zinc blende InP, P antisite on the In site complexed with a P antisite on the In site (P_{In}–P_{In}), charge +1, spin 1/2, about C1 symmetry, nucleus: P with 3 In at 2.55 to 2.56 Å and 1 P at 2.63 Å, with the most spin
functional: DFT-HSE06
remark: this charge is never the stable one; the isotropic part lacks core polarization
³¹P principal hyperfine coupling constant (smallest in magnitude): 845 MHz
³¹P principal hyperfine coupling constant (intermediate in magnitude): 849 MHz
³¹P principal hyperfine coupling constant (largest in magnitude): 1122 MHz

Si2N2O [Cmc21], P on Si's site next to P on Si's site, charge -1, spin 1/2, about C1 symmetry, nucleus: P with 3 N at 1.53 to 1.69 Å and 1 O at 1.59 Å, part of the defect, 4.84 Å from the atom with the most spin
functional: DFT-HSE06
remark: this charge is never the stable one; the isotropic part lacks core polarization
³¹P principal hyperfine coupling constant (smallest in magnitude): 0.20 MHz
³¹P principal hyperfine coupling constant (intermediate in magnitude): -0.51 MHz
³¹P principal hyperfine coupling constant (largest in magnitude): -0.52 MHz

zinc blende GaP [F-43m, No. 216], Hf atom occupying a Ga lattice site (Hf_{Ga}), charge 0, spin 1/2, about D2 symmetry, nucleus: P with 4 Ga at 2.35 to 2.36 Å, 5.97 Å from the atom with the most spin, mean of 4 alike
functional: DFT-HSE06
remark: the isotropic part lacks core polarization
³¹P principal hyperfine coupling constant (smallest in magnitude): 6.09 MHz
³¹P principal hyperfine coupling constant (intermediate in magnitude): 6.20 MHz
³¹P principal hyperfine coupling constant (largest in magnitude): 8.06 MHz

3C-SiC, P atom occupying a Si lattice site complexed with a H interstitial defect (P_{Si}–Hᵢ), 3C polytype, charge +1, spin 1/2, about C3v symmetry, nucleus: P with 1 H at 1.72 Å and 3 C at 1.77 Å, part of the defect and with the most spin
functional: DFT-HSE06
remark: this charge is never the stable one; the isotropic part lacks core polarization
³¹P principal hyperfine coupling constant (smallest in magnitude): 181 MHz
³¹P principal hyperfine coupling constant (intermediate in magnitude): 181 MHz
³¹P principal hyperfine coupling constant (largest in magnitude): 730 MHz